cubic Cs2AgAcCl6 [No. 225] by r²SCAN+rVV10 → electron effective mass for density of states calculations 0.38 m₀, conduction-band effective DOS at 300 K 6e+18 cm^-3, energy of the next conduction band above the lowest one 0.73 eV, hole effective mass 1.1 m₀, density of states effective mass of holes 8.7 m₀, effective valence band density of states (300 K) 6.4e+20 cm^-3
hexagonal La3AgGeS7 [No. 173] by DFT (r2SCAN) → electron effective mass for density of states calculations 1.9 m₀, conduction-band effective DOS at 300 K 6.7e+19 cm^-3, energy of the next conduction band above the lowest one 0.27 eV, hole effective mass 1.7 m₀, density of states effective mass of holes 2.6 m₀, effective valence band density of states (300 K) 1e+20 cm^-3
monoclinic Gd4Si3S12 [No. 14] by DFT (r2SCAN) → electron effective mass for density of states calculations 14 m₀, conduction-band effective DOS at 300 K 1.4e+21 cm^-3, E(next same-spin CB) − E(lowest CB) 0.00 eV, separation between the spin-up and spin-down conduction band minima 0.05 eV, hole effective mass 3.2 m₀, density of states effective mass of holes 2.8 m₀
Cs2ZnFe(CN)6 [Fm-3m] by DFT (r2SCAN) → electron effective mass for density of states calculations 7.1 m₀, conduction-band effective DOS at 300 K 4.7e+20 cm^-3, energy of the next conduction band above the lowest one 0.00 eV, hole effective mass 3.3 m₀, density of states effective mass of holes 13 m₀, effective valence band density of states (300 K) 1.2e+21 cm^-3
titanite-type NaFe(AsO4)F by r²SCAN+U → electron effective mass for density of states calculations 15 m₀, conduction-band effective DOS at 300 K 1.5e+21 cm^-3, E(next same-spin CB) − E(lowest CB) 0.00 eV, hole effective mass 3.0 m₀, density of states effective mass of holes 3.1 m₀, effective valence band density of states (300 K) 1.3e+20 cm^-3
orthorhombic RbSrTiF6 [No. 74] by r²SCAN+U → electron effective mass for density of states calculations 12 m₀, conduction-band effective DOS at 300 K 1e+21 cm^-3, E(next same-spin CB) − E(lowest CB) 0.10 eV, separation between the spin-up and spin-down conduction band minima 0.61 eV, density of states effective mass of holes 20 m₀, effective valence band density of states (300 K) 2.3e+21 cm^-3
tetragonal ordered CuIn0.5Al0.5Se2 [No. 121] by DFT (r2SCAN) → electron effective mass for density of states calculations 0.10 m₀, conduction-band effective DOS at 300 K 7.9e+17 cm^-3, energy of the next conduction band above the lowest one 1.47 eV, hole effective mass 0.77 m₀, density of states effective mass of holes 1.6 m₀, effective valence band density of states (300 K) 5.2e+19 cm^-3
orthorhombic Tl3IBr2 [No. 71] by r²SCAN+rVV10 → electron effective mass for density of states calculations 0.78 m₀, conduction-band effective DOS at 300 K 1.7e+19 cm^-3, energy of the next conduction band above the lowest one 0.95 eV, hole effective mass 0.42 m₀, density of states effective mass of holes 0.75 m₀, effective valence band density of states (300 K) 1.6e+19 cm^-3
Y2Zr2O5S2 [I4/mmm] by DFT (r2SCAN) → electron effective mass for density of states calculations 1.5 m₀, conduction-band effective DOS at 300 K 4.4e+19 cm^-3, energy of the next conduction band above the lowest one 0.01 eV, hole effective mass 0.83 m₀, density of states effective mass of holes 2.5 m₀, effective valence band density of states (300 K) 9.9e+19 cm^-3
monoclinic CuSO4 [No. 15] by DFT (r2SCAN) → electron effective mass for density of states calculations 18 m₀, conduction-band effective DOS at 300 K 1.9e+21 cm^-3, E(next same-spin CB) − E(lowest CB) 3.42 eV, hole effective mass 6.4 m₀, density of states effective mass of holes 8.1 m₀, effective valence band density of states (300 K) 5.7e+20 cm^-3
monoclinic Cs2Bi2USe6 [No. 12] by r²SCAN+rVV10 → electron effective mass for density of states calculations 14 m₀, conduction-band effective DOS at 300 K 1.3e+21 cm^-3, E(next same-spin CB) − E(lowest CB) 0.00 eV, hole effective mass 28 m₀, density of states effective mass of holes 13 m₀, effective valence band density of states (300 K) 1.2e+21 cm^-3
monoclinic Sr2SnO2S2 [No. 12] by DFT (r2SCAN) → electron effective mass for density of states calculations 0.75 m₀, conduction-band effective DOS at 300 K 1.6e+19 cm^-3, energy of the next conduction band above the lowest one 1.76 eV, hole effective mass 1.4 m₀, density of states effective mass of holes 3.8 m₀, effective valence band density of states (300 K) 1.8e+20 cm^-3
Ag2GeSiS4 [Pmn21] by DFT (r2SCAN) → electron effective mass for density of states calculations 1.4 m₀, conduction-band effective DOS at 300 K 4.2e+19 cm^-3, energy of the next conduction band above the lowest one 0.05 eV, hole effective mass 0.69 m₀, density of states effective mass of holes 2.0 m₀, effective valence band density of states (300 K) 6.9e+19 cm^-3
orthorhombic ScNbO4 [No. 65] by DFT (r2SCAN) → electron effective mass for density of states calculations 1.1 m₀, conduction-band effective DOS at 300 K 3.1e+19 cm^-3, energy of the next conduction band above the lowest one 0.75 eV, hole effective mass 2.0 m₀, density of states effective mass of holes 2.0 m₀, effective valence band density of states (300 K) 7.3e+19 cm^-3
tetragonal Rb2K5O2I3 [No. 139] by r²SCAN+rVV10 → electron effective mass for density of states calculations 0.35 m₀, conduction-band effective DOS at 300 K 5.3e+18 cm^-3, energy of the next conduction band above the lowest one 0.60 eV, hole effective mass 2.2 m₀, density of states effective mass of holes 5.3 m₀, effective valence band density of states (300 K) 3.1e+20 cm^-3
Na3LiBi2O6 [C2/m] by DFT (r2SCAN) → electron effective mass for density of states calculations 6.5 m₀, conduction-band effective DOS at 300 K 4.2e+20 cm^-3, E(next same-spin CB) − E(lowest CB) 0.06 eV, hole effective mass 4.0 m₀, density of states effective mass of holes 6.9 m₀, effective valence band density of states (300 K) 4.6e+20 cm^-3
tetragonal SrAg2S2 [No. 141] by DFT (r2SCAN) → electron effective mass for density of states calculations 0.54 m₀, conduction-band effective DOS at 300 K 1e+19 cm^-3, energy of the next conduction band above the lowest one 0.00 eV, hole effective mass 0.93 m₀, density of states effective mass of holes 2.3 m₀, effective valence band density of states (300 K) 8.8e+19 cm^-3
rhombohedral Ca3SnBr8 [No. 166] by r²SCAN+rVV10 → electron effective mass for density of states calculations 1.2 m₀, conduction-band effective DOS at 300 K 3.2e+19 cm^-3, energy of the next conduction band above the lowest one 0.50 eV, hole effective mass 1.6 m₀, density of states effective mass of holes 6.4 m₀, effective valence band density of states (300 K) 4.1e+20 cm^-3
orthorhombic K2NaI3 [No. 71] by r²SCAN+rVV10 → electron effective mass for density of states calculations 0.32 m₀, conduction-band effective DOS at 300 K 4.6e+18 cm^-3, energy of the next conduction band above the lowest one 1.54 eV, hole effective mass 2.1 m₀, density of states effective mass of holes 2.6 m₀, effective valence band density of states (300 K) 1e+20 cm^-3
trigonal Mg4NiO4(OH)2 [No. 164] by r²SCAN+U+rVV10 → electron effective mass for density of states calculations 6.8 m₀, conduction-band effective DOS at 300 K 4.4e+20 cm^-3, E(next same-spin CB) − E(lowest CB) 0.10 eV, separation between the spin-up and spin-down conduction band minima 0.14 eV, hole effective mass 2.7 m₀, density of states effective mass of holes 3.0 m₀
La2SiCl2 [P-3m1] by r²SCAN+rVV10 → electron effective mass for density of states calculations 1.1 m₀, conduction-band effective DOS at 300 K 2.7e+19 cm^-3, energy of the next conduction band above the lowest one 1.66 eV, hole effective mass 1.7 m₀, density of states effective mass of holes 4.6 m₀, effective valence band density of states (300 K) 2.5e+20 cm^-3
monoclinic Rb2SnS3 [No. 12] by r²SCAN+rVV10 → electron effective mass for density of states calculations 0.48 m₀, conduction-band effective DOS at 300 K 8.3e+18 cm^-3, energy of the next conduction band above the lowest one 0.16 eV, hole effective mass 2.1 m₀, density of states effective mass of holes 7.2 m₀, effective valence band density of states (300 K) 4.9e+20 cm^-3
monoclinic K2NdYS4 [No. 10] by r²SCAN+rVV10 → electron effective mass for density of states calculations 1.1 m₀, conduction-band effective DOS at 300 K 2.9e+19 cm^-3, energy of the next conduction band above the lowest one 0.02 eV, hole effective mass 0.90 m₀, density of states effective mass of holes 1.7 m₀, effective valence band density of states (300 K) 5.4e+19 cm^-3
monoclinic CaCuO2 [No. 14] by DFT (r2SCAN) → electron effective mass for density of states calculations 8.4 m₀, conduction-band effective DOS at 300 K 6.1e+20 cm^-3, E(next same-spin CB) − E(lowest CB) 0.00 eV, hole effective mass 3.0 m₀, density of states effective mass of holes 4.2 m₀, effective valence band density of states (300 K) 2.1e+20 cm^-3